Calculated properties

Au1 Cs1 Te1 (001) surface in Pmma, 14.5 Å film | PBEsol | electron affinity (EA): 2.39 eV
Cd1 K2 S4 Sn1 (100) surface in C2, 10.6 Å film | HSE06 | electron affinity (EA): 3.44 eV
ordered Sn0.5Ge0.5Se0.5Te0.5 (010) surface in R3m, 10.4 Å film | AM05 | electron affinity (EA): 3.96 eV
Cd1 Cl6 In1 Ti1 (11-20) surface in P312, 13.2 Å film | r2SCAN | electron affinity (EA): 4.72 eV